Computed values

We ran PBEsol ΔSCF on r2SCAN+rVV10 geometries on an O atom (in CO2; bonded to C, and to Si of the surface) of reacted CO2 (inserted into a surface Si-O bond) on dried amorphous SiO2 surface with strained, exposed Si and a free OH density of 1.4 nm⁻² (coverage 0.69 per nm²) (remark: not checked against measurements; one small patch, and a learned potential made the glass; the surface is metastable, as it has a lower form; other products may be lower) and found that its core-level O 1s binding-energy shift (relative to O bonded to C in gaseous CO2) is -2.44 eV.

When an O atom (bonded to 2 Si at 1.62 to 1.64 Å with an angle of 140°; 3.3 Å from the defect's centre; 0.6 Å into the amorphous SiO2 from the Si/SiO2 interface at the channel's lower face) at a Si dangling bond (backed by three Si, a centre of the Pb family) (charge +1; 1.2 Å into the Si from the Si/SiO2 interface at the channel's lower face) in a stack of HfO2/SiO2/Si(110) is calculated with PBEsol ΔSCF on HSE06 geometries (remark: atoms' shifts narrowly missed their lab check; one small model of the interface; a final state kept from drawing electrons into an empty level), the core-level O 1s binding-energy shift (relative to the mean line inside the amorphous SiO2 on the channel's upper face without the defect) is -0.44 eV, the initial-state part of the O 1s shift (relative to the mean line inside the amorphous SiO2 on the channel's upper face without the defect) is 0.35 eV and the final-state (screening) part of the O 1s shift (relative to the mean line inside the amorphous SiO2 on the channel's upper face without the defect) is -0.79 eV.

We ran r2SCAN ΔSCF on an O atom (neighbours Zn at 2.03 Å (which has 5 O), In at 2.05 Å (6 O), In at 2.14 Å (4 O); 3.57 Å from the defect) at an O vacancy holding one H (charge -1; as H on metal; the missing O was bonded to 1 In, 1 Ga and 1 Zn; nearest metals Zn at 1.6 Å, In at 2.0 Å, Ga at 2.5 Å, Zn at 3.1 Å and Zn at 3.5 Å) in a-InGaZnO4 (cooling rate 270 K/ps) (remark: not checked against measurements; a learned potential made the glass; it may ionize in a larger cell; metals trap two of the electrons, and in HSE06 such forms are almost never as stable as charge +1; includes a lasting rearrangement of the glass; without the cell's charged background, about 0.2 eV higher per unit of positive charge) and found that its core-level O 1s binding-energy shift (relative to its element's mean in the defect-free film) is -1.50 eV.

When an O atom (bonded to 1 O at 1.42 Å and 2 Hf at 2.03 to 2.16 Å; bonded to the added O; 0.1 Å into the orthorhombic HfO2 from the interface) at interstitial O (charge 0; 1.3 Å into the amorphous SiO2 from the interface) in a stack of interface model of orthorhombic HfO2(100) on a-SiO2 is calculated with r2SCAN ΔSCF on HSE06 geometries (remark: atoms' shifts narrowly missed their lab check; one small model of the interface), the core-level O 1s binding-energy shift (relative to the same atom without the defect) is 1.48 eV.

When an O atom (in C6H15O3Si; bonded to C and Si; accepting an H bond from O; one of 3 alike) of the adsorbed product of the step O-H* + Si(OEt)4 → O-Si(OEt)3* + EtOH on hydroxylated α-Al2O3(0001), with 15.3 bridging OH per nm² (coverage 0.73 per nm²) is calculated with r2SCAN ΔSCF on r2SCAN+rVV10 geometries (remark: not checked against measurements; the product may have lower forms), the core-level O 1s binding-energy shift (relative to O bonded to C and Si in gaseous Si(OEt)4) is -0.71 eV, the initial-state part of the O 1s shift (relative to O bonded to C and Si in gaseous Si(OEt)4) is 0.17 eV and the final-state (screening) part of the O 1s shift (relative to O bonded to C and Si in gaseous Si(OEt)4) is -0.88 eV.

When a hydroxyl's O at interstitial H (charge +1) in glassy Ga2O3 is calculated with r2SCAN ΔSCF (remark: a learned potential made the glass; without the cell's charged background, about 0.2 eV higher per unit of positive charge; some sites include a lasting rearrangement of the glass), the core-level O 1s binding-energy shift (relative to its element's mean in the defect-free film, mean over 16 sites) is 1.37 eV, the core-level O 1s binding-energy shift (relative to its element's mean in the defect-free film, lowest of 16 sites) is 0.75 eV and the core-level O 1s binding-energy shift (relative to its element's mean in the defect-free film, highest of 16 sites) is 1.91 eV.

We ran PBEsol ΔSCF on HSE06 geometries on an O atom (bonded to 2 Si at 1.63 to 1.66 Å with an angle of 145°; 2.5 Å from the defect's centre; 0.1 Å into the Si from the interface) at a regular Si-Si bond with added S (charge 0; 1.5 Å into the Si from the interface) in a stack of structural model 3 of SiO2 on (001)-oriented Si (remark: atoms' shifts narrowly missed their lab check; one small model of the interface) and found that its core-level O 1s binding-energy shift (relative to the same atom without the defect) is 0.40 eV, its initial-state part of the O 1s shift (relative to the same atom without the defect) is 0.32 eV and its final-state (screening) part of the O 1s shift (relative to the same atom without the defect) is 0.08 eV.

When an O atom (bonded to 2 Hf at 2.11 to 2.23 Å and 2 Zr at 2.13 to 2.22 Å; 2.4 Å from the defect's centre; 5.0 Å into the orthorhombic Hf0.5Zr0.5O2 from the interface) at an O vacancy (charge -2; 5.7 Å into the orthorhombic Hf0.5Zr0.5O2 from the interface) in a stack of interface model of orthorhombic Hf0.5Zr0.5O2(100) on a-SiO2 is calculated with PBEsol ΔSCF on HSE06 geometries (remark: atoms' shifts narrowly missed their lab check; one small model of the interface; the alloy is an ordered stand-in), the core-level O 1s binding-energy shift (relative to the mean line inside the orthorhombic Hf0.5Zr0.5O2 without the defect) is -0.09 eV, the initial-state part of the O 1s shift (relative to the mean line inside the orthorhombic Hf0.5Zr0.5O2 without the defect) is -0.05 eV and the final-state (screening) part of the O 1s shift (relative to the mean line inside the orthorhombic Hf0.5Zr0.5O2 without the defect) is -0.04 eV.

We ran r2SCAN ΔSCF on r2SCAN+rVV10 geometries on an O atom (bonded to C, and to Si and Ti of the surface) of intact adsorbed CoCp(CO)2 on pristine (001) facet of C54-type TiSi2 (coverage 0.64 per nm²) (remark: not checked against measurements; the thin slab distorts; the surface is metastable, as it has a lower form; at best metastable, as a reacted form is lower; a bond of the surface opens) and found that its core-level O 1s binding-energy shift (relative to O bonded to C in gaseous CoCp(CO)2, after adding the adsorbate-free surface's work function) is -3.59 eV, its initial-state part of the O 1s shift (relative to O bonded to C in gaseous CoCp(CO)2, after adding the adsorbate-free surface's work function) is -0.62 eV and its final-state (screening) part of the O 1s shift (relative to O bonded to C in gaseous CoCp(CO)2, after adding the adsorbate-free surface's work function) is -2.97 eV.

When an O atom (neighbours Ga at 1.85 Å (which has 4 O), Ga at 1.87 Å (4 O), Zn at 1.97 Å (5 O); 2.51 Å from the defect) at interstitial H (charge -1; as H on metal; nearest metals Ga at 1.6 Å, Zn at 2.5 Å, Ga at 2.7 Å, In at 2.9 Å and In at 3.3 Å) in amorphous phase of In-Ga-Zn-O with 1:4:1 cation stoichiometry is calculated with r2SCAN ΔSCF (remark: not checked against measurements; a learned potential made the glass; usually not the lowest form at this charge; without the cell's charged background, about 0.2 eV higher per unit of positive charge), the core-level O 1s binding-energy shift (relative to its element's mean in the defect-free film) is 0.29 eV.

We ran HSE06 ΔSCF on r2SCAN geometries on an O atom (neighbours Ga at 1.81 Å (which has 4 O), Ga at 1.87 Å (3 O), In at 2.24 Å (5 O); 2.45 Å from the defect) at an O vacancy holding one H (charge +1; as H on metal; the missing O was bonded to 2 In and 1 Ga; nearest metals Ga at 1.7 Å, In at 2.1 Å, In at 3.3 Å, In at 3.5 Å and Ga at 3.6 Å) in amorphous phase of In-Ga-Zn-O with 2:3:1 cation stoichiometry (remark: not checked against measurements; a learned potential made the glass; without the cell's charged background, about 0.2 eV higher per unit of positive charge) and found that its core-level O 1s binding-energy shift (relative to its element's mean in the defect-free film) is 0.43 eV.

We ran PBEsol ΔSCF on HSE06 geometries on an O atom (bonded to 2 Si at 1.64 to 1.65 Å with an angle of 141°; 0.3 Å into the Si0.75Ge0.25 from the interface) in a stack of SiO2 on Si0.75Ge0.25(001) strained to Si (remark: atoms' shifts narrowly missed their lab check; one small model of the interface; the alloy is an ordered stand-in; includes this model's interface dipole) and found that its core-level O 1s binding-energy shift (relative to the mean line inside the amorphous SiO2) is -1.33 eV, its initial-state part of the O 1s shift (relative to the mean line inside the amorphous SiO2) is 0.06 eV and its final-state (screening) part of the O 1s shift (relative to the mean line inside the amorphous SiO2) is -1.39 eV.

When an O atom (bonded to H and C, and to W of the surface; donating an H bond to O) of intact adsorbed hexafluoroacetylacetone (enol) on bare W(110) (coverage 0.88 per nm²) is calculated with r2SCAN ΔSCF on r2SCAN+rVV10 geometries (remark: not checked against measurements), the core-level O 1s binding-energy shift (relative to O bonded to H and C in gaseous Hhfac, after adding the adsorbate-free surface's work function) is -2.71 eV, the initial-state part of the O 1s shift (relative to O bonded to H and C in gaseous Hhfac, after adding the adsorbate-free surface's work function) is 0.14 eV and the final-state (screening) part of the O 1s shift (relative to O bonded to H and C in gaseous Hhfac, after adding the adsorbate-free surface's work function) is -2.85 eV.

When an O atom (bonded to C; O-C 1.16 Å) of intact adsorbed Co(CO)3(NO) on clean (010) face of orthorhombic NiSi (Pnma, shortest axis b) (coverage 0.89 per nm²) is calculated with RPBE ΔSCF on r2SCAN+rVV10 geometries (remark: not checked against measurements; the thin slab distorts; the surface is metastable, as it has a lower form; partly dissociated, with a bond stretched by over 18%; a bond of the surface opens), the core-level O 1s binding-energy shift (relative to O bonded to C in gaseous Co(CO)3(NO), after adding the adsorbate-free surface's work function) is -3.64 eV.

When an O atom (of a hydroxyl; neighbours In at 2.24 Å (which has 6 O), In at 2.39 Å (5 O), In at 2.44 Å (6 O); H at 0.993 Å; 0.99 Å from the defect) at interstitial H (charge -1; as a hydroxyl; nearest metals In at 2.5 Å, In at 2.7 Å, Zn at 2.8 Å, Zn at 2.8 Å and In at 2.9 Å) in amorphous In-Ga-Zn oxide (In:Ga:Zn = 2:1:1) is calculated with LAK ΔSCF on r2SCAN geometries (remark: a learned potential made the glass; the structure isn't a minimum in HSE06; metals trap two of the electrons, and in HSE06 such forms are almost never as stable as charge +1; includes a lasting rearrangement of the glass; without the cell's charged background, about 0.2 eV higher per unit of positive charge), the core-level O 1s binding-energy shift (relative to its element's mean in the defect-free film) is 1.35 eV.

We ran PBEsol ΔSCF on r2SCAN geometries on an O atom (bonded to 2 Hf at 2.03 to 2.12 Å and 1 Zr at 2.21 Å; 4.6 Å into the orthorhombic Hf0.5Zr0.5O2 from the electrode's outer plane that the polarization points towards) in a stack of orthorhombic Hf0.5Zr0.5O2 between W(001) electrodes with 6.0 more O per nm² (remark: atoms' shifts narrowly missed their lab check; one small model of the interface; the stack has a lower, rebuilt form; the shift's zero is unsure by a few tenths of an eV) and found that its core-level O 1s binding-energy shift (relative to the mean line 3 to 5.5 Å from the metal in the orthorhombic Hf0.5Zr0.5O2) is -0.30 eV, its initial-state part of the O 1s shift (relative to the mean line 3 to 5.5 Å from the metal in the orthorhombic Hf0.5Zr0.5O2) is -0.31 eV and its final-state (screening) part of the O 1s shift (relative to the mean line 3 to 5.5 Å from the metal in the orthorhombic Hf0.5Zr0.5O2) is 0.01 eV.

We ran r2SCAN ΔSCF on an O atom (neighbours Zn at 1.88 Å (which has 4 O), Zn at 1.90 Å (4 O), In at 2.13 Å (5 O); 3.12 Å from the defect) at an O vacancy holding one H (charge -1; as H on metal; the missing O was bonded to 1 In, 1 Ga and 2 Zn; nearest metals Zn at 2.1 Å, In at 2.3 Å, Zn at 2.3 Å, Ga at 2.5 Å and Ga at 3.4 Å) in amorphous In-Ga-Zn oxide (In:Ga:Zn = 1:1:2) (remark: not checked against measurements; a learned potential made the glass; metals trap two of the electrons, and in HSE06 such forms are almost never as stable as charge +1; includes a lasting rearrangement of the glass; without the cell's charged background, about 0.2 eV higher per unit of positive charge) and found that its core-level O 1s binding-energy shift (relative to its element's mean in the defect-free film) is -0.91 eV.

When an O atom (bonded to 1 H at 1.00 Å and 3 Hf at 2.14 to 2.34 Å; bonded to the added H; 4.2 Å into the amorphous HfO2 from the interface) at interstitial H (charge +1; 4.7 Å into the amorphous HfO2 from the interface) in a stack of HfO2 on Al2O3 (both amorphous) is calculated with HSE06 ΔSCF (remark: atoms' shifts narrowly missed their lab check; one small model of the interface), the core-level O 1s binding-energy shift (relative to the mean line inside the amorphous HfO2 without the defect) is 1.47 eV.

We ran PBEsol ΔSCF on HSE06 geometries on an O atom (bonded to 1 Si at 1.60 Å and 1 Al at 1.77 Å with an angle of 131°; 0.5 Å into the amorphous Al2O3 from the interface) in a stack of Al2O3 on SiO2 (both amorphous) (remark: atoms' shifts narrowly missed their lab check; one small model of the interface) and found that its core-level O 1s binding-energy shift (relative to the mean line inside the amorphous Al2O3) is -0.46 eV, its initial-state part of the O 1s shift (relative to the mean line inside the amorphous Al2O3) is -0.60 eV and its final-state (screening) part of the O 1s shift (relative to the mean line inside the amorphous Al2O3) is 0.14 eV.

We ran HSE06 ΔSCF on r2SCAN geometries on an O atom (neighbours In at 2.08 Å (which has 4 O), In at 2.09 Å (5 O), In at 2.21 Å (6 O); 2.28 Å from the defect) at an O vacancy (charge +2; the missing O was bonded to 4 In; nearest metals In at 2.3 Å, In at 2.3 Å, In at 2.6 Å, In at 2.6 Å and In at 3.3 Å) in amorphous phase of In-Ga-Zn-O with 4:2:3 cation stoichiometry (remark: not checked against measurements; a learned potential made the glass; without the cell's charged background, about 0.2 eV higher per unit of positive charge) and found that its core-level O 1s binding-energy shift (relative to its element's mean in the defect-free film) is 0.06 eV.